DFT (PBEsol) predicts that BaCrF6 (R-3m) (no spin) has a computed electronic band gap of 0.00 eV. DFT (PBEsol) predicts that rhombohedral KGdO2 (R-3m) has a largest local spin magnetic moment μ_spin of 6.772 Bohr magnetons. DFT (PBEsol) predicts that Rh4CuAl5 (P4/mmm) (-2.4% biaxial strain in the (001) plane) has a computed electronic band gap of 0.00 eV. GW (G₀W₀@PBEsol) gives Sc3Al (Pm-3m) a computed electronic band gap of 0.00 eV. AM05 predicts that orthorhombic AuIn2 (Pnma) (-1.6% biaxial strain in the (100) plane) (remark: doubtful) has a density of states N(E) averaged over approximately E_F ± 0.4 eV of 0.369 states/eV per atom. BEEF-vdW predicts that tetragonal Y2FeO4 (I4/mmm) (at 4 GPa) has a density of states N(E) averaged over approximately E_F ± 0.2 eV of 0.307 states/eV per atom, a spin polarization around the Fermi energy of -64.27 % and a largest local spin magnetic moment μ_spin of 2.304 Bohr magnetons. MACE-MPA-0+D3(BJ) (machine-learned potential) predicts that trigonal Mg3Cd2ZnTe6 (P3m1) has an atomic volume of 33.1 Å³/atom. hybrid DFT (HSE06) gives tetragonal HfZr4Hg (P4/mmm) a computed electronic band gap of 0.00 eV. DFT (PBEsol) gives monoclinic CaRu2S5O (Cm) a density of states N(E) averaged over approximately E_F ± 0.2 eV of 0.369 states/eV per atom. r2SCAN+rVV10 gives monoclinic C3H3BrN2O3 (P2_1/m) (+1% biaxial strain in the (001) plane) a CBM effective mass of 4.34 m_0. MACE-MPA-0 (machine-learned potential) predicts that tetragonal RuNi2Ga (P4/mmm) has a K_0 of 177 GPa. DFT (PBEsol) predicts that orthorhombic Co6Ge5Al (Cmmm) has a longitudinal acoustic velocity (polycrystalline average) of 5.345 km/s, a transverse wave speed c_T in a polycrystalline solid of 2.393 km/s and a Θ_D (elastic) of 353.0 K. MACE-MPA-0 (machine-learned potential) predicts that orthorhombic Sr4AgCu3 (Pmm2) (remark: without LO-TO splitting) has a highest Γ-point phonon frequency of 139 cm⁻¹. GLLB-SC predicts that cubic Cu4I3Cl (P-43m) has a CBM effective mass of 0.21 m_0. DFT (r2SCAN) predicts that monoclinic Ca4SbBr5 (C2/m) (+3% uniaxial strain along [010], other dimensions held) has a CBM effective mass of 0.52 m_0. DFT (PBEsol) predicts that Ti3Ru2Ga3 (P-62m) has a formation energy from the elements of -0.49 eV atom⁻¹. DFT (r2SCAN) gives monoclinic Nb10W (C2/m) an atomic volume of 17.8 Å³/atom. DFT (r2SCAN) predicts that orthorhombic Ag2CoGeSe4 (Pmn2_1) (remark: not the ground state) has a magnetic moment of 0.38 μB/atom. evGW@r2SCAN predicts that tetragonal In2GaAl2P5 (I-4m2) has a computed min. direct gap of 2.390 eV. HISS predicts that Mn3Si (Pm-3n) has a magnetic moment of 3.12 μB/atom. SCAN gives orthorhombic Na2TlInBr4 (Imma) (remark: doubtful: it includes the strain energy of another functional's geometry) a formation energy from the elements of -1.38 eV atom⁻¹. MACE-MPA-0+D3(BJ) (machine-learned potential) gives tetragonal RbKCdO2 (I4mm) a single-crystal elastic constant C44 of 7.18 GPa, a Poisson's ratio from the Hill-averaged bulk and shear moduli of 0.320, a longitudinal acoustic velocity (polycrystalline average) of 3.431 km/s, a transverse wave speed c_T in a polycrystalline solid of 1.767 km/s and a Θ_D (elastic) of 206.1 K. DFT (r2SCAN) predicts that rhombohedral RuCo4NiIn2 (R-3m) has a formation energy from the elements of 0.14 eV atom⁻¹. SCAN predicts that trigonal RaMnTeO6 (P312) (at 2 GPa) has a CBM effective mass of 0.97 m_0. PET-OMat-S (machine-learned potential) gives rhombohedral GdYSb2 (R-3m) a shear modulus (VRH average) of 30.17 GPa, a Hill-averaged Young's modulus of 76.57 GPa, a single-crystal elastic constant C11 of 93.63 GPa, a single-crystal elastic constant C12 of 30.14 GPa, a single-crystal elastic constant C13 of 42.05 GPa and a single-crystal elastic constant C33 of 81.33 GPa. hybrid DFT (HSE06) predicts that monoclinic Pd5Zn (C2/m) has a formation energy from the elements of -0.32 eV atom⁻¹. DFT (r2SCAN) gives tetragonal Cd5Se4Te (I4/mmm) (on the lattice of Sn5Se4Te) a density of states N(E) averaged over approximately E_F ± 0.2 eV of 0.313 states/eV per atom. DFT (r2SCAN) predicts that tetragonal FePtAl2 (P4/mmm) (remark: without LO-TO splitting) has a highest Γ-point phonon frequency of 462 cm⁻¹. r2SCAN+D3(BJ) predicts that monoclinic Mo2Re2SSe7 (Cm) (-0.8% uniaxial strain along [001]) has a density of states N(E) averaged over approximately E_F ± 0.4 eV of 0.182 states/eV per atom, a strain energy per atom of 0.598 meV/atom and a σ_uniaxial (tensile > 0) of -1.212 GPa. r2SCAN+D3(BJ) predicts that monoclinic TiMoReS6 (Cm) has a min. Mo–1NN distance of 2.391 angstrom and a longest Mo bond length in the first coordination shell of 2.399 angstrom. PET-OMAD-S (machine-learned potential) predicts that tetragonal Ca5PdAg4 (P4/mmm) (+0.5% uniaxial strain along [100]) has a strain energy per atom of 0.083 meV/atom and a σ_uniaxial (tensile > 0) of 0.221 GPa. r2SCAN+D3(BJ) gives orthorhombic Au2AlGaS4 (I222) a lattice constant a of 6.016 angstrom, a b of 6.404 angstrom, a lattice parameter c of 8.861 angstrom, a mass density of 6.020 g/cm³ and an average nearest-neighbor distance ⟨d_NN⟩ of 2.295 angstrom.